Computed values

Formula & Symmetry & System & Method & Remark & Result \\
\hline
CuScSb2S5 & Cmc2_1 & Mg_Cu center & HSE06 & - & (1+/1−) defect level above the top of the valence band 1.40 eV; (1+/1−) defect level below the bottom of the conduction band 0.17 eV \\
stannite Cu2ZnSiTe4 & - & Zn_Cu center, Δμ at the growth limit of lowest defect ΔHf & r2SCAN+rVV10 with HSE06 band edges & further charges may be stable & formation energy E_f of the defect with charge +1 for a Fermi level at the top of the valence band 0.13 eV; formation energy E_f of the defect with charge 0 for a Fermi level at the top of the valence band 1.15 eV \\
CsLiCdP2O7 & Pmc2_1 & (110) surface, terminated by 2 Cs, with O beneath, from the bulk band edges & HSE06 & - & ionization potential (IP) 7.00 eV \\
Nb2RuPtSn2 & I-42d & (101) surface, ending in half a plane of NbSn over Pt, NbSn and Ru, from the bulk band edges & HSE06 & - & ionization potential (IP) 4.74 eV \\